SnCl4/hydroxylated m-ZrO2(-111), bridging OH density 4.5 nm⁻², molecular adsorption, coverage 0.75 nm⁻² / r2SCAN+rVV10 (remark: a bond of the surface opens) / surface preparation energy (distortion to the adsorption geometry): 1.72 eV / adsorbate distortion energy: 1.96 eV / interaction energy of the strained adsorbate and surface in the distortion/interaction analysis: -6.43 eV / nonlocal dispersion contribution to the adsorption energy: -0.58 eV / ΔZPE_ads: 0.03 eV / maximum adsorbate vibrational wavenumber (harmonic approximation): 363 1/cm
a free-standing (100) film of 10 cation layers cut from rutile (P42/mnm) TiO2, bare / PBEsol on r2SCAN+rVV10 geometries (remark: not checked against measurements; these methods wrongly put other TiO2 phases below rutile) / total energy referenced to the bulk rutile structure (space group P42/mnm): 138.0 meV per cation
Ir(111) with a single adatom, reaction Ir* + 2 HCl(g) + PMe3(g) → IrCl2(PMe3)(g) + H2(g) at the added Ir atom (originally bonded to 3 Ir), periodic surface cell, 1.59 nm² in area / rev-vdW-DF2//r2SCAN+rVV10 (remark: not checked against measurements; its electronic state is in doubt) / ΔE_overall per atom removed: -1.12 eV
amorphous Si3N4 with 4.3×10¹⁴ cm⁻² NH2 and 4.3×10¹⁴ cm⁻² NH, reaction N-H* + MoO2Cl2 → N-MoO2Cl* + HCl at a full inhibitor layer of pivalic acid (bound by tBuCOOH + NH2* → C5H9O2* + NH3; 3.4 per nm²), 1.16 nm² of surface per supercell / optB88-vdW//r2SCAN+rVV10 (remark: not checked against measurements; from a constrained structure, not a true saddle; its edge-sharing tetrahedra may be unusually reactive; one patch of a glass that a learned potential made; the slab has a lower form) / apparent activation energy relative to the separated reactants: 3.05 eV / activation energy Ea referenced to the adsorbed state: 3.47 eV
reaction SiCl3N(CH3)2* → N(CH3)2* + SiCl3* on Si/Ti-terminated C54-TiSi2(131) (axes a < b < c) / harmonic transition-state theory on optB88-vdW//rev-vdW-DF2 (remark: the same calculation in rev-vdW-DF2 missed its lab check on barriers; only an estimate, as no saddle converged; further bonds break past the saddle) / log₁₀ of the forward rate constant kf (s⁻¹) at 200 °C: 3.7 / log₁₀ of the forward rate constant kf (s⁻¹) at 300 °C: 5.4 / log₁₀ of the forward rate constant kf (s⁻¹) at 400 °C: 6.6 / common logarithm of the rate constant of the back reaction in s⁻¹ per site, at 300 °C and unit coverages: -9.6 / log10 of the fraction of gas-phase collisions with the surface that lead to reaction at 300 °C: -2.1
amorphous Al2O3 with 7.2 OH per nm², reaction [C6H6N]* + Mo(C6H6)2 → [C6H6N]Mo(C6H6)* + C6H6 at a full inhibitor layer of aniline (bound by aniline + OH* → C6H6N* + H2O; 4.5 per nm²), 1.11 nm² cell, gas at 10 Pa / transition-state theory on HSE06-D3(BJ)//r2SCAN+rVV10 (remark: not checked against measurements; a higher saddle may lie on the way; from a constrained structure, not a true saddle; one patch of a glass that a learned potential made; the slab has a lower form; with estimated vibrations) / activation energy of the reaction from the adsorbed state, from the local Arrhenius slope at 250 °C: 5.59 eV / log10 of the surface reaction rate constant relative to the adsorbed state, k in s⁻¹, T = 250 °C: -40.4 / decadic logarithm of the reverse reaction rate constant, k in s⁻¹, at 250 °C: -16.6
H(ads) on Mo(110) predosed with O to 11.4 atoms per nm², slab area 1.75 × 10⁻¹⁴ cm² per cell / rev-vdW-DF2 (remark: this method missed its lab check on clean surfaces; the layer has a lower arrangement that the search missed; the clean surface's cell may differ in width) / adsorption energy difference from the bare surface (positive if weaker): 0.27 eV
quartz (SiO2) (P3221), As_Si-O_i pair, charge +1, C1 symmetry, atom: the defect's O, with 1 O and 1 As as neighbours / DFT (r2SCAN) / Einstein wavenumber ν̃_E in the stiffest direction with the remaining atoms held fixed: 758 1/cm / Einstein wavenumber along the intermediate principal axis (all other atoms fixed): 630 1/cm / Einstein wavenumber along the softest principal axis (all other atoms fixed): 250 1/cm